Computed values

SrTiO3 (space group R3m) | DFT (r2SCAN) | highest zone-center phonon frequency of the computed cell 843.9 cm-1
Sc2TaNbO8 (space group Cm) | MACE-MPA-0 (machine-learned potential) | highest zone-center phonon frequency of the computed cell 939.1 cm-1